Simulation summary

MgAgCl3 (magnesium silver chloride) (space group #162), (10-10) facet, slab thickness = 11.4 Å by r2SCAN → average nearest-neighbor distance 2.410 angstrom, extent of the slab's atomic coordinates along the surface normal 10.48 angstrom, closest atom–atom distance 2.316 angstrom